{"formula": "Li₂Hg₃PbBi₄", "sg": "P4mm, #99", "xc": "r²SCAN+rVV10", "magnetic moment per atom [μB per atom]": 0.00}
{"formula": "AgIn2S3Cl", "sg": "Imm2", "xc": "r²SCAN", "magnetic moment per atom [μB per atom]": 0.00}
{"formula": "normal spinel MgAl₂O₄", "xc": "r²SCAN", "magnetic moment per atom [μB per atom]": 0.00}
{"formula": "Sb(OH)₂Br", "sg": "Fmm2, #42", "xc": "optB86b-vdW", "magnetic moment per atom [μB per atom]": 0.00}
{"formula": "Li₄ScAl", "sg": "P4/nmm, #129", "xc": "r²SCAN", "magnetic moment per atom [μB per atom]": 0.00}
{"formula": "tetragonal Rb₂KScF₆", "xc": "r²SCAN", "magnetic moment per atom [μB per atom]": 0.00}
{"formula": "LaPd₂Si₂", "sg": "I4/mmm, #139", "xc": "LDA", "magnetic moment per atom [μB per atom]": 0.00}
{"formula": "LiNbWO₆", "sg": "R3, #146", "xc": "r²SCAN+rVV10", "magnetic moment per atom [μB per atom]": 0.00}
{"formula": "B2 MgRh", "xc": "r²SCAN", "magnetic moment per atom [μB per atom]": 0.00}
{"formula": "Cu₆SnWSe₈", "sg": "F4̄3m, #216", "xc": "r²SCAN", "magnetic moment per atom [μB per atom]": 0.00}
{"formula": "NaCoO2", "sg": "I-42d", "xc": "r²SCAN+U", "magnetic moment per atom [μB per atom]": 0.00}
{"formula": "TiMoRe", "sg": "P-3m1", "xc": "PBEsol", "magnetic moment per atom [μB per atom]": 0.00}
{"formula": "SrSiN₂", "sg": "P2₁/c, #14", "xc": "r²SCAN", "magnetic moment per atom [μB per atom]": 0.00}
{"formula": "LiAl(CN2)2", "sg": "C222", "xc": "rev-vdW-DF2", "magnetic moment per atom [μB per atom]": 0.00}
{"formula": "KY₂InTe₄", "sg": "R3̄m, #166", "xc": "r²SCAN+rVV10", "magnetic moment per atom [μB per atom]": 0.00}
{"formula": "Ruddlesden-Popper Ba₂PbO₄", "sg": "I4/mmm, #139", "xc": "r²SCAN+rVV10", "magnetic moment per atom [μB per atom]": 0.00}
{"formula": "KVMoO₆", "sg": "Cm, #8", "xc": "r²SCAN+rVV10", "magnetic moment per atom [μB per atom]": 0.00}
{"formula": "Rb₂NiTe₂", "sg": "Immm, #71", "xc": "r²SCAN", "magnetic moment per atom [μB per atom]": 0.00}
{"formula": "Na2PtCl6", "sg": "P21/c", "xc": "r²SCAN+rVV10", "magnetic moment per atom [μB per atom]": 0.00}
{"formula": "YHf2NbO8", "sg": "P2/c", "xc": "r²SCAN", "magnetic moment per atom [μB per atom]": 0.00}
{"formula": "Ra2Pt", "sg": "R-3m", "xc": "r²SCAN", "magnetic moment per atom [μB per atom]": 0.00}
{"formula": "MgInCl₃", "sg": "R3̄c, #167", "xc": "r²SCAN+rVV10", "magnetic moment per atom [μB per atom]": 0.00}
{"formula": "SrSb₂Te", "sg": "P4/mmm, #123", "xc": "PBEsol", "magnetic moment per atom [μB per atom]": 0.00}
{"formula": "Sr₂IrAl", "sg": "Amm2, #38", "xc": "r²SCAN", "magnetic moment per atom [μB per atom]": 0.00}